First-principles data

With r²SCAN, we obtain for amorphous Hf38.5O30.8N30.8 (remark: a learned potential made the glass) a static relative permittivity of 24.5. Calculations on amorphous silicon calcium aluminum oxide (Si0.64Ca0.28Al0.08O1.68) with r²SCAN with HSE06's shift (remark: a learned potential made the glass) yield a calculated Tauc band gap of 6.46 eV and an index of refraction (n) for 633 nm light of 1.580. Calculations on amorphous Ti-Nb-O (cation ratio Ti:Nb = 85:15) with r²SCAN (remark: a learned potential made the glass) yield a static relative permittivity of 31.1. Calculations on amorphous Se-Si (42 at.% Si, balance Se) with r²SCAN+rVV10 (remark: a learned potential made the glass) yield a gravimetric density of 3.137 g/cm3, a Young's modulus of 18.7 GPa, an average CN of 2.85, an average bond distance of 2.307 Å and an E_form of -0.328 eV/atom.